Simulation summary

Q: What does DFT-PBEsol give for ordered Zn$_{0.5}$Cd$_{0.5}$In$_{2}$Se$_{4}$ [No. 5]?
A: The mean atomic volume is 27.4 Å3/atom.

Q: What does DFT-PBEsol give for neutral antisite platinum on the magnesium sublattice in magnesium platinum oxide MgPtO$_{2}$ [No. 166] (28-atom supercell, referenced to the pure elements) (remark: doubtful: it includes the strain energy of another functional's geometry)?
A: The energy of formation is 3.01 eV.

Q: What does DFT-PBEsol give for a (110) slab of Cs (caesium) [No. 225] (8.1 Å thick film)?
A: The surface energy γ is 0.08 J/m2.

Q: What does PBE+rVV10L give for P substituting for O (site 2 of 2) in Na2LiRh3O6 [C2/m] (1 in 18)?
A: The net spin magnetisation per cell is 0.987 μB and the largest on-site spin moment is 0.150 μB.

Q: What does DFT-PBEsol give for the (010) surface of Ga2S2Se [Cc] (13.1 Å film)?
A: The average nearest-neighbor distance is 2.313 Å, the slab thickness d between the centres of the outermost atoms is 11.95 Å and the shortest interatomic distance is 2.228 Å.

Task: estimate the r²SCAN+rVV10 result for the intermetallic PtNi$_{2}$CuAl$_{6}$(11$\bar{2}$0) surface [No. 156] (4.1 Å thick film) (remark: doubtful).
Answer: mean density of states in a window of roughly ±0.2 eV centred on E$_{F}$ 0.533 states/eV per atom

Q: What does DFT-PBEsol give for the ordered Ge$_{0.25}$Si$_{0.75}$(001) surface [No. 10] (slab thickness 20.3 Å, H-passivated)?
A: The electron affinity is 3.84 eV.

Task: estimate the DFT-PBEsol result for lead on the aluminum site in ordered Ga$_{1.5}$Al$_{0.5}$O$_{3}$ [No. 146] (substituted fraction x = 1/4) (remark: doubtful: it includes the strain energy of another functional's geometry).
Answer: energy of substitution 7.47 eV

Q: What does PBE0+D4 give for the ordered Cd$_{0.5}$Hg$_{0.5}$Se$_{0.5}$Te$_{0.5}$(11$\bar{2}$0) surface [No. 156] (9.1 Å thick film)?
A: The electron affinity is 3.91 eV.

Q: What does DFT (r2SCAN) give for a neutral As vacancy in GaAs [Cmc21] (under +1% of biaxial strain in the (10-10) plane, 32-atom cell, As-rich) (remark: doubtful: it includes the strain energy of another functional's geometry)?
A: The energy of formation is 3.67 eV.

Task: estimate the DFT-PBEsol result for bismuth on the germanium site in Si$_{2}$CGe [No. 115] (substituted fraction x = 1/8).
Answer: mean density of states in a window of roughly ±0.4 eV centred on E$_{F}$ 0.262 states/eV per atom

Task: estimate the DFT (r2SCAN) result for a neutral missing nitrogen atom (site 2 of 2) in Ti$_{2}$HfCN$_{2}$ [No. 44] (30-atom host supercell).
Answer: mean outward relaxation of the nearest neighbours around the defect 0.073 Å and maximum host-atom displacement 0.095 Å

Q: What does r²SCAN+rVV10 give for a 2D sheet of rucklidgeite (PbBi$_{2}$Te$_{4}$) [No. 166] (thickness of 2 layers)?
A: The valence band maximum below the vacuum level is 5.18 eV.

Q: What does SevenNet-0 (machine-learned potential) give for the magnesium manganese boride Mg$_{2}$MnB$_{6}$ [No. 12] (remark: without LO-TO splitting)?
A: The maximum zone-center phonon frequency (no LO-TO splitting) is 902 cm^-1.

Q: What does DFT-PBEsol give for the InTaS$_{2}$Se$_{2}$(001) surface [No. 14] (9.5 Å thick film)?
A: The average nearest-neighbor distance is 2.437 Å, the slab thickness d between the centres of the outermost atoms is 9.704 Å and the shortest interatomic distance is 2.230 Å.

Q: What does DFT-PBEsol give for a film, in (11$\bar{2}$0) orientation, of NiAs (nickel monoarsenide) (approximately 7 Å thick)?
A: The mean density of states in a window of roughly ±0.2 eV centred on E$_{F}$ is 0.608 states/eV per atom.

Q: What does DFT (r2SCAN) give for a (010) slab of vanadium cobalt nickel silicide VCo$_{2}$NiSi$_{2}$ [No. 11] (5.3 Å thick film)?
A: The computed energy gap is 0.00 eV.

Task: estimate the LAK result for the c-boron monophosphide(110) surface (9.6 Å thick film).
Answer: electron affinity 4.94 eV

Q: What does DFT-PBEsol give for the indium gallium aluminum arsenide InGaAlAs$_{3}$ [No. 156]?
A: The lattice constant a is 4.101 Å and the lattice parameter c is 20.30 Å.

Q: What does SevenNet-0 (machine-learned potential) give for Ti$_{3}$Co$_{2}$NiSiGe$_{2}$ [No. 6]?
A: The E$_{form}$ is -0.73 eV atom⁻¹.

Q: What does DFT-PBEsol give for boron on the carbon site in 2H-carborundum (substituted fraction x = 1/18)?
A: The lattice constant a is 3.086 Å, the lattice parameter c is 5.085 Å, the average bond length at the dopant site (4 nearest neighbors) is 1.940 Å and the change in cell volume per atom is 1.251 %.

Task: estimate the rev-vdW-DF2 result for bismuth on the tellurium site (next to 3 Mo) in TaMoSe$_{2}$Te$_{2}$ [No. 156] (12.5% Bi doping, +1.2% biaxial strain in the (0001) plane) (remark: doubtful).
Answer: mean density of states in a window of roughly ±0.4 eV centred on E$_{F}$ 0.570 states/eV per atom

Task: estimate the DFT (LDA) result for intermetallic NaTh [No. 65] (remark: doubtful: it includes the strain energy of another functional's geometry).
Answer: alloy formation energy referenced to the Fm$\bar{3}$m phases of thorium and sodium 364.9 meV atom⁻¹

Task: estimate the DFT (r2SCAN) result for a film, in (010) orientation, of ordered Cs$_{0.5}$Rb$_{0.5}$ (~13 Å thick, indexed on the ordered crystal's axes, outermost Cs replaced by Ba).
Answer: workfunction 2.30 eV

Q: What does MACE-MPA-0 (machine-learned potential) give for TiGe3N4O2 [P1]?
A: The B$_{0}$ is 48 GPa.

Q: What does vdW-DF give for ordered Hf$_{0.5}$Zr$_{0.5}$S$_{1.5}$Se$_{0.5}$ [No. 6]?
A: The computed width of the largest electronic gap close to E$_{F}$ is 0.633 eV and the computed E$_{gap}$ (HOMO-LUMO) is 0.633 eV.

Q: What does DFT-PBEsol give for a film, in (100) orientation, of lanthanum iron silicide LaFeSi (~8 Å thick, indexed on the ordered crystal's axes, outermost La replaced by Y)?
A: The average nearest-neighbor distance is 2.396 Å, the thickness t measured between outermost atomic centres is 5.859 Å and the nearest-neighbour separation between a substitutional atom and the host film is 2.732 Å.

Task: estimate the vdW-DF-cx result for a neutral missing indium atom (next to 1 Ga and 3 S) in ordered In$_{0.5}$Ga$_{0.5}$S$_{0.75}$Se$_{0.25}$ [No. 156] (32-atom supercell, referenced to the pure elements) (remark: doubtful: it includes the strain energy of another functional's geometry).
Answer: energy of formation 2.47 eV

Q: What does HSE06@PBE give for the (100) surface of LaBiOSe2 [P4/nmm] (8.2 Å film)?
A: The computed energy gap is 1.52 eV.

Q: What does DFT (LDA) give for the ordered Al$_{0.25}$Ga$_{0.75}$As(010) surface [No. 8] (7.9 Å thick film)?
A: The valence band maximum below the vacuum level is 5.48 eV.

Q: What does WC give for ferroelectric lithium metatantalate?
A: The computed direct band gap is 3.665 eV.
In experiments on it, the smallest direct gap is 4.9 eV (298 K).

Task: estimate the DFT (r2SCAN) result for oxygen on the nitrogen site in In$_{4}$NPAs$_{2}$ [No. 1] (substituted fraction x = 1/4) (remark: doubtful: the average over energy may be far from the value at the Fermi level itself, and can even change the other way).
Answer: mean density of states in a window of roughly ±0.4 eV centred on E$_{F}$ 0.086 states/eV per atom